Si(100)-2×1 saturated with one OH and one H per dimer (OH groups aligned on one side of the row), band of the rock of CH3 bonded to N (mixed with the rock of CH3 bonded to C; the lower in wavenumber of 2 such; 4 modes per cell) at the reacting site after the step O-H* + Hf(NEtMe)4 → O-Hf(NEtMe)3* + HNEtMe, 1.2 nm² surface cell
functional: rev-vdW-DF2
remark: not checked against measurements; the product may have lower forms
infrared intensity (per cell, field normal to the surface): 1.2 km/mol

hydroxylated α-cristobalite SiO<sub>2</sub>(101) (single silanols, 4.9 OH/nm²), band of the bend of CH bonded to two C (the 5th highest in wavenumber of 7 such; one mode per cell) at the reacting site after the step O-H* + SiPh(OMe)3 → O-SiPh(OMe)2* + MeOH, 1.6 nm² surface cell
functional: DFT-PBEsol
remark: not checked against measurements; the product may have lower forms
infrared intensity (per cell, field normal to the surface): 0.1 km/mol